r2SCAN+rVV10 predicts that Tl2InBSe6 (P1) has a formation energy per atom of -0.36 eV per atom.
GGA-PBE gives Cs2ZrTe3 (Cmcm) a formation energy per atom of -0.99 eV per atom.
r2SCAN+rVV10 predicts that CrThN$_{2}$H (P4$_{2}$/mnm, no. 136) has a formation energy per atom of -1.15 eV per atom.
r2SCAN+rVV10 gives TiCCl$_{4}$F$_{4}$ (P-1, no. 2) a formation energy per atom of -1.93 eV per atom.